First-principles data

Formula; Space group; Case; Method; Remark; Result
gallium nitride (GaN); -; (Ca_{Ga} + P_{N}) complex, net magnetization 0 μB (q = +1), 1 μB (q = 0), metastable geometry for q = +1; HSE; "it has rearranged away from the named sites; from an extrapolated curve; such values missed their lab check"; Franck–Condon relaxation energy in charge state +1 after a vertical transition from charge state 0 1.26 eV
aluminum nitride (AlN); -; Se_{N}, spin-polarized, total moment 0 μB at charge state +1 and 1 μB at charge state 0; r²SCAN; such values missed their lab check; "Franck–Condon relaxation energy in charge state +1 after a vertical transition from charge state 0 1.36 eV; Huang–Rhys factor in charge state +1, starting from the geometry of charge state 0 26; effective phonon energy at charge +1, +1/0 configuration coordinate 48 meV; effective phonon energy at charge 0, +1/0 configuration coordinate 49 meV; full width at half maximum of the emission band at 0 K for hole capture at charge 0 0.66 eV"
monoclinic hafnium oxide; P21/c; (Mg_{Hf} + Va_{O}) complex, 3-fold Hf-coordinated O site, mean distance 2.08 Å, total magnetic moment 0 μB for q = 0 and 1 μB for q = -1, metastable configuration for q = 0; HSE; such values missed their lab check; "Franck–Condon relaxation energy in charge state 0 after a vertical transition from charge state -1 1.22 eV; Huang–Rhys factor in charge state 0, starting from the geometry of charge state -1 38; effective phonon energy at charge 0, 0/-1 configuration coordinate 27 meV; Franck–Condon relaxation energy in charge state -1 after a vertical transition from charge state 0 1.16 eV; Huang–Rhys factor in charge state -1, starting from the geometry of charge state 0 36; effective phonon energy at charge -1, 0/-1 configuration coordinate 27 meV"
3C-silicon carbide; F-43m; Co_{Si}, spin-polarized, total moment 0 μB at charge state +1 and 1 μB at charge state 0; r²SCAN; such values missed their lab check; "Franck–Condon relaxation energy in charge state +1 after a vertical transition from charge state 0 0.29 eV; Huang–Rhys factor in charge state +1, starting from the geometry of charge state 0 4.4; effective phonon energy at charge +1, +1/0 configuration coordinate 57 meV; Franck–Condon relaxation energy in charge state 0 after a vertical transition from charge state +1 0.31 eV; Huang–Rhys factor in charge state 0, starting from the geometry of charge state +1 4.5; effective phonon energy at charge 0, +1/0 configuration coordinate 59 meV"
silicon (Si); -; (Bi_{Si} + F_{i}) complex, spin-polarized, total moment 0 μB at charge state +2 and 1 μB at charge state +1; HISS; "one charge is never the lowest (negative U); the pair isn't bound at some charges; from an extrapolated curve; such values missed their lab check"; "Franck–Condon relaxation energy in charge state +1 after a vertical transition from charge state +2 0.10 eV; Huang–Rhys factor in charge state +1, starting from the geometry of charge state +2 6.6"
β-gallium oxide; C2/m; (N_{O} + Va_{Ga}) complex, mean bond lengths 1.84 Å to the 4 O neighbours of the Ga site and 1.87 Å to the 3 Ga neighbours of the O site, net magnetization 2 μB at charge 0 and 1 μB at charge -1; HISS; "one charge is never the lowest (negative U); such values missed their lab check"; "Franck–Condon relaxation energy in charge state 0 after a vertical transition from charge state -1 1.79 eV; Huang–Rhys factor in charge state 0, starting from the geometry of charge state -1 65; effective phonon energy at charge 0, 0/-1 configuration coordinate 24 meV; Franck–Condon relaxation energy in charge state -1 after a vertical transition from charge state 0 1.79 eV; Huang–Rhys factor in charge state -1, starting from the geometry of charge state 0 57; effective phonon energy at charge -1, 0/-1 configuration coordinate 28 meV"
ordered Hf0.5Zr0.5O2; Pc; S_{O}, O site, 2 Hf + 1 Zr neighbours at a mean 2.11 Å, net moment 1 μB at charge +1 and 0 μB at charge 0; HSE; "one charge is never the lowest (negative U); such values missed their lab check"; "Franck–Condon relaxation energy in charge state +1 after a vertical transition from charge state 0 0.91 eV; Huang–Rhys factor in charge state +1, starting from the geometry of charge state 0 26; effective phonon energy at charge +1, +1/0 configuration coordinate 27 meV; Franck–Condon relaxation energy in charge state 0 after a vertical transition from charge state +1 1.01 eV; Huang–Rhys factor in charge state 0, starting from the geometry of charge state +1 29; effective phonon energy at charge 0, +1/0 configuration coordinate 28 meV"
α-quartz SiO2; P3221; interstitial F, net spin 1 μB at charge 0 and 0 μB at charge -1; r²SCAN; "from an extrapolated curve; such values missed their lab check"; "Franck–Condon relaxation energy in charge state 0 after a vertical transition from charge state -1 0.89 eV; Huang–Rhys factor in charge state 0, starting from the geometry of charge state -1 26"
α-alumina; R-3c; Na_{Al}, net magnetization 2 μB (q = +2), 3 μB (q = +1), metastable geometry for q = +1; r²SCAN; "the spin is unsure; a lower electronic state was found; one charge would lose its carrier to a band; such values missed their lab check"; Franck–Condon relaxation energy in charge state +1 after a vertical transition from charge state +2 4.44 eV
baddeleyite (zirconia); -; Tc_{Zr}, spin-polarized, total moment 2 μB at charge state +1 and 3 μB at charge state 0; HISS; such values missed their lab check; "Franck–Condon relaxation energy in charge state +1 after a vertical transition from charge state 0 1.39 eV; Huang–Rhys factor in charge state +1, starting from the geometry of charge state 0 32; effective phonon energy at charge +1, +1/0 configuration coordinate 39 meV; Franck–Condon relaxation energy in charge state 0 after a vertical transition from charge state +1 1.74 eV; Huang–Rhys factor in charge state 0, starting from the geometry of charge state +1 54; effective phonon energy at charge 0, +1/0 configuration coordinate 29 meV"